At the r2SCAN level, Ta substituting for Cu at the (211) twin boundary in θ-CuAl2 (one solute atom per 0.74 nm²) (remark: not checked against measurements; a lower, rearranged form isn't counted) shows a minimum segregation energy over all sites, relative to a substitutional site in bulk CuAl2 (negative if bound) of -0.89 eV.